antiparallel bilayer of GaSe-type AlSe on GaSe in AbbA AccA stacking, sites lettered from the bottom, anions in capitals, strained to a common lattice | optB86b-vdW (remark: not checked against measurements; sensitive to the choice of valence shells) | energy vs. the AbbA BaaB stacking 65.79 meV per unit cell | spacing of the atomic planes bounding the van der Waals gap 3.855 Å
a bilayer of GaSe-type Ga2SSe (Se-Ga-Ga-S from the bottom) on GaS in AbbA CbbC stacking, sites lettered from the bottom, anions in capitals, strained to a common lattice | rev-vdW-DF2 (remark: not checked against measurements; sensitive to the choice of valence shells) | energy vs. the AbbA BaaB stacking 0.58 meV per unit cell | spacing of the atomic planes bounding the van der Waals gap 3.181 Å
bilayer of GaSe-type Ga2SSe (Se-Ga-Ga-S from the bottom) on GaSe midway between AbbA BaaB and AbbA CbbC stacking, sites lettered from the bottom, anions in capitals, strained to a common lattice | r2SCAN+rVV10 (remark: not checked against measurements) | energy vs. the AbbA BaaB stacking 14.31 meV per unit cell | spacing of the atomic planes bounding the van der Waals gap 3.436 Å | out-of-plane potential difference (top minus bottom, in vacuum) -221.2 mV